First-principles data

Calculations on tetragonal TaCo2Al5 (I4/mmm) with r²SCAN yield an average formation energy E_f for a vacancy set of 1.44 eV.
Calculations on hexagonal YNiZn (P-62m) with r²SCAN yield an average formation energy E_f for a vacancy set of 0.97 eV.
With r²SCAN, we obtain for cubic TmHg (Pm-3m) an average formation energy E_f for a vacancy set of 1.15 eV.
With r²SCAN, we obtain for orthorhombic Pd3Ge2 (Cmcm) an average formation energy E_f for a vacancy set of 0.80 eV.
With r²SCAN, we obtain for tetragonal SrPtSi3 (I4mm) an average formation energy E_f for a vacancy set of 1.51 eV.
With r²SCAN, we obtain for La2ScSi2 (P4/mbm) an average formation energy E_f for a vacancy set of 1.93 eV.
Calculations on cubic YCr2Al20 (Fd-3m) with r²SCAN yield an average formation energy E_f for a vacancy set of 0.48 eV.
With r2SCAN+rVV10, we obtain for tetragonal Li5Sn2Bi (I4/mmm) an average formation energy E_f for a vacancy set of 0.74 eV.
With r²SCAN, we obtain for orthorhombic Sc6Cu2Ga (Immm) an average formation energy E_f for a vacancy set of 1.03 eV.
Calculations on Zr3Bi (I-4) with r²SCAN yield an average formation energy E_f for a vacancy set of 1.72 eV.
Calculations on rhombohedral ErNi3Al9 (R32) with r²SCAN yield an average formation energy E_f for a vacancy set of 1.94 eV.
With r²SCAN, we obtain for monoclinic Ti2CoSi2 (C2/m) an average formation energy E_f for a vacancy set of 2.02 eV.